Compound, Space group, System, Theory, Remark, Result
t-phase HfO2 (space group P42/nmc) with 12.5 cation% Y and 6.25 cation% Mo, -, "σ = 0, single SQS configuration, Hf26Y4Mo2O64", DFT-PBEsol, "not checked against measurements; the tetragonal cell is distorted, and is tetragonal only on average", average ion-clamped dielectric constant ε∞ 5.26
a shorted capacitor of polar (Pca21) HfO2 (111) between Ru(0001) electrodes, -, "6 cation planes thick, hcp Ru strained to fit the film, abrupt single-domain model, polarization counted from cubic fluorite, polarized from bottom to top, with one O vacancy just under cation plane 2 from the bottom (by its place in the cubic fluorite), on a site that is fourfold in the bulk, one per 45 Å², neutral cell, planes counted from the interface that the polarization points away from", r2SCAN+rVV10, not checked against measurements, Fermi-level-referenced band shift from the defect at cation plane 1 -0.32 eV; Fermi-level-referenced band shift from the defect at cation plane 2 -0.84 eV; Fermi-level-referenced band shift from the defect at cation plane 3 -0.74 eV; Fermi-level-referenced band shift from the defect at cation plane 4 -0.49 eV; Fermi-level-referenced band shift from the defect at cation plane 5 -0.25 eV; Fermi-level-referenced band shift from the defect at cation plane 6 -0.05 eV
reaction Ru(CH2CHCHCH2)(PhEt)* + O* → Ru(CH2CHCHCH2)* + cyclo[C(CH2CH3)(O)CHCHCHCHCH]* on Ru(0001) precovered with 7.5 O per nm², -, "1.59 nm² cell, PhEt: ethylbenzene", rev-vdW-DF2, "this method missed its lab check on clean surfaces' barriers; an adsorbate's ring lies on the surface, and has nearly left its metal; an adsorbed state may be short-lived; the barrier may be far too high, as the path may not begin at the reactant's lowest pose; the barrier may be too low, as DFT didn't follow the whole path; DFT didn't follow the whole path", E_act vs. separately adsorbed reactants 1.56 eV
"TiN(111), with a full layer of NH in the places of the next N", -, "surface N atom (bonded to 3 Ti, and to W of the adsorbate; 0.3 Å above the adsorbate-free surface's top heavy atom) beside the adsorbed product of the step N-H* + WF6 → N-WF5* + HF, coverage 1.08 per nm²", r2SCAN on r2SCAN+rVV10 geometries, an idealized termination; the product may have lower forms, ground-state partial charge on N from Bader analysis -1.48 e; Bader charge of N with the core hole (hole charge included) -1.29 e
wurtzite AlN, P63mc, "O on N's site next to interstitial H, net spin 0 μB at charge +2 and 1 μB at charge +1, in a metastable form at charge +2", DFT-r2SCAN, one charge is never the lowest (negative U); the pair isn't bound at some charges; one vibration describes it poorly; from an extrapolated curve; such values missed their lab check, "S (q = +1, from the q = +2 geometry) 39"
Cu, "Fm-3m, No. 225", "interstitial C paired with V substituting for Cu, 3.06 Å pair in a 108-site cell, 3 host atoms common to both first shells, C–Cu coordination number 6", DFT-r2SCAN, -, minimum C-Cu distance 1.90 angstrom
β-Ga2O3, -, "pair made of substitutional Li on the Ga site and substitutional F on the O site, charge 0, spin 1/2, on the Ga site with 4 O at a mean 1.84 Å and the O site with 3 Ga at a mean 1.91 Å, about C1 symmetry, nucleus: Ga with 4 O at 1.82 to 1.89 Å, 1.89 Å from the atom with the most spin", DD-PBE0 on HSE06 geometries, -, Voronoi spin population of the atom -0.006 electrons
pristine RuAl (110) facet, -, "C atom (bonded to H, 2 C and Ru; C-C 1.44 to 1.46 Å, C-Ru 2.12 Å; one of 2 alike) of intact adsorbed Ru(EtCp)2, surface coverage 1.00 nm⁻²", RPBE ΔSCF on r2SCAN+rVV10 geometries, "not checked against measurements; partly dissociated, with a bond stretched by over 18%; at best metastable, as a reacted form is lower", "core-level C 1s binding-energy shift (relative to C bonded to H, 2 C and Ru in gaseous Ru(EtCp)2, a mean over 2 such atoms, after adding the adsorbate-free surface's work function) -1.02 eV"
NH2 adsorbed on the Ir(111) surface precovered with 1.9 × 10^14 CH2CHCH2/cm², -, slab cell with a surface area of 1.03 nm², RPBE//rev-vdW-DF2, the same calculation in rev-vdW-DF2 missed its lab check on clean surfaces, formation energy relative to NH3(g) and H2(g) 0.28 eV; ΔE_ads relative to the clean surface (positive = weaker adsorption) 0.20 eV
surface-hydroxylated m-ZrO2(001) (7.5 OH_br/nm²), -, "N atom (in C12H29N3Ta; bonded to 2 C and Ta) of the adsorbed product of the step O-H* + Ta(NtBu)(NEt2)3 → O-Ta(NtBu)(NEt2)2* + HNEt2, surface coverage 0.93 nm⁻²", r2SCAN ΔSCF on r2SCAN+rVV10 geometries, not checked against measurements; the product may have lower forms, ΔEB(N 1s) w.r.t. N bonded to 2 C and Ta in gas-phase Ta(NtBu)(NEt2)3 -0.42 eV; initial-state part of the N 1s shift (relative to N bonded to 2 C and Ta in gaseous Ta(NtBu)(NEt2)3) 0.53 eV; final-state (screening) part of the N 1s shift (relative to N bonded to 2 C and Ta in gaseous Ta(NtBu)(NEt2)3) -0.95 eV
amorphous In-Ga-Zn oxide (In:Ga:Zn = 2:3:1), -, "In atom (bonded to 4 O; to 5 O without the defect; 2.25 Å from the defect) at an O vacancy (charge +2; the missing O was bonded to 4 In; nearest metals In at 2.0 Å, In at 2.3 Å, In at 2.3 Å, In at 2.4 Å and Ga at 3.8 Å)", DFT-r2SCAN, "such values missed their lab check, which had only other elements; a learned potential made the glass; includes a lasting rearrangement of the glass", ¹¹⁵In C_Q -263 MHz; electric-field-gradient (EFG) asymmetry η 0.81
"amorphous multicomponent oxide with In, Ga and Zn cations in a mole ratio of 1:1:2", -, "O atom (bonded to 2 Ga and 1 Zn; 3.07 Å from the defect) (the lower in coupling of 2 such) at an O vacancy holding one H (charge +1; as H on metal; the missing O was bonded to 2 Ga and 1 Zn; nearest metals Ga at 1.7 Å, Zn at 2.1 Å, Ga at 2.4 Å, Zn at 3.5 Å and Zn at 3.6 Å)", DFT-r2SCAN, such values missed their lab check; a learned potential made the glass, C_Q(¹⁷O) 5.01 MHz; electric-field-gradient (EFG) asymmetry η 0.61